MS-B86bl predicts that a (001) slab of Au3Ag2In2 in P-1 (13.2 Å thick) (remark: doubtful) has a N(E) within ~0.2 eV of E_F of 0.311 states/eV per atom.
HSE06 gives Mn_W in D019 WIr3 (with 25% manganese) a N(E) within ~0.4 eV of E_F of 0.374 states/eV per atom, a degree of spin polarisation around E_F of 23.82 %, a net spin magnetization integrated over the cell of 4.568 μ_B and a highest spin moment of any atom of 4.271 μ_B.
PBEsol gives a (010) slab of Ba2TiS3Se in Immm (9.8 Å thick) an E_surf of 0.40 J/m2.
HSE06 gives K_Nb in pyrochlore Ca2Nb2O7 (1 of 8 replaced) a theoretical largest gap near E_F of 2.400 eV, a theoretical electronic gap between occupied and empty levels of 0.481 eV, a net spin magnetization integrated over the cell of 4 μ_B and a highest spin moment of any atom of 0.781 μ_B. In the lab, undoped Ca2Nb2O7 (phase not stated) shows a band gap of 4.3 eV (powder).
r2SCAN predicts that V_Zn^0 in Zr3PdZn2 in P4/mmm (calculated in a cell of 24 atoms) has a N(E) within ~0.4 eV of E_F of 0.798 states/eV per atom.
PBEsol gives P substituting for Se (4-fold site) in CaY2Se4 in Imma (1 in 32) a substitution energy E_sub of 2.68 eV.
HISS predicts that a (100) slab of ScSeS in P-1 (11.2 Å thick) (remark: doubtful: the k-mesh, or the interpolation on it, may be too coarse) has an electron affinity of 3.65 eV.
PBEsol+D3(BJ) gives GaAl2As3 in Cmc21 an electron effective mass of 0.28 m_e.
SOGGA predicts that the (110) surface of Co2Pt2Cu in Imm2 (6.4 Å film) has a net magnetic moment μ of 0.88 Bohr magnetons per atom.
PBEsol gives InGaB2As3Sb in P1 a R at 589 nm of 41.70 %, a refractive index n (λ = 589 nm) of 4.340, an imaginary part of the refractive index at 589 nm of 1.122, a refractive index n (λ = 193 nm) of 1.135 and an imaginary part of the refractive index at 193 nm of 2.610.
MS0 gives Sb substituting for Te in Ag5PO4Te in P4/nmm (1 in 4) (remark: doubtful: it includes the strain energy of another functional's geometry) a substitution energy E_sub of 0.44 eV.
r2SCAN gives Cd2Zn5S7 in R3m a length of lattice vector a of 3.891 Å and a cell parameter along the c axis of 67.68 Å.